Formula  Space group  Method  Wavelength (dip in reflectance) [nm]  Reflectance (dip in reflectance) [%]
PtLi₂Sb  F-43m  r²SCAN  560  10
GaMn₇N₂  P4/mmm  r²SCAN  450  40
Sn₃AlPd₄Ca₂  P-4m2  r²SCAN  620  64
Cu₃NiMg₄  P4/mmm  r²SCAN  740  67
AuNb₂N  Cmcm  r²SCAN  430  52
ordered Hf₀.₂Ti₀.₈Se₂  P-3m1  r2SCAN+rVV10  480  28
Ca7SnGe2N2  Cmmm  r²SCAN  580  35
OsMo₂Ti₈  C2/m  r²SCAN  560  52
PrB₆  Pm-3m  r²SCAN  600  4
C₁₆H₈Cl₃Cu₂N₄S₄Se₄  P-1  r2SCAN+rVV10  450  13
Ga₂InZnBa  Imm2  r²SCAN  520  54
SnBa₃Br₂  Immm  r2SCAN+rVV10  610  24
AlTi₂C MAX phase  -  r²SCAN  630  43
Al₅Zr  Cmmm  r²SCAN  610  60
La3Al2O7  I4/mmm  r²SCAN  560  9
CaNiCuP2  I-4m2  r²SCAN  540  38